DFT results

* Ru₃Pt₃Ga (space group P4mm, #99): r2SCAN formation energy -0.2 eV/atom
* Fe₂PdAs₂ (space group I4/mmm, #139): r2SCAN formation energy 0.1 eV/atom
* copper zirconate (CuZrO₃) (space group P-1, #2): r2SCAN formation energy -2.5 eV/atom
* cubic sodium tetraselenoantimonate (321) (space group I-43m, #217): r²SCAN+rVV10 surface energy 0.5 J/m2
* In₅BiSb₃As (space group R3m, #160): r²SCAN+rVV10 shear modulus 21 GPa, Young's modulus 54 GPa
* YPdGe (space group Imm2, #44): r2SCAN density 7.60 g/cm³, energy above competing phases 23 meV/atom, cohesive energy 5.06 eV/atom, states at Fermi level 0.59 per eV per atom
* Mg₄SnB₂ (space group Cm, #8): PET-MAD, harmonic, on a structure that the potential relaxed and DFT didn't lowest optical phonon at Γ (negative if imaginary) by a learned potential 29 cm⁻¹, highest phonon at Γ without the LO shift by a learned potential 690 cm⁻¹, lowest phonon among the waves that double the cell (negative if imaginary) by a learned potential 16 cm⁻¹, most imaginary phonon (negative, or 0 if there is none) by a learned potential 0 cm⁻¹, top of the phonon spectrum by a learned potential 693 cm⁻¹, mean phonon frequency by a learned potential 273 cm⁻¹
* BaNiTiO₄ (space group P-1, #2): r²SCAN+U density 5.88 g/cm³, energy above competing phases 73 meV/atom
* DyAl₂PBr₆ (space group Ccce, #68): r²SCAN+rVV10 (remark: 4f levels left out) theoretical band gap 3.0 eV
* TaRu₃ (111) (space group Pm-3m, #221): r2SCAN surface energy 2.5 J/m2
* OsCu₂Zn₃ (100) (space group Cmmm, #65): r2SCAN work function 4.1 eV
* SiI2 (space group R-3), (21-31) surface: r2SCAN (remark: perhaps lowered by a distortion) surface energy 0.0 J/m2